Within DFT-HSE06, Au on Si's site near the interface of Si4O5N2 on Si(001) (3.4 Å into the Si from interface 1) (remark: one site in one model; shallow levels aren't counted) is found to have a thermodynamically stable charge state with the Fermi level at the Si valence band maximum of 1 e and a charge state of lowest formation energy at the Si conduction band minimum of -1 e.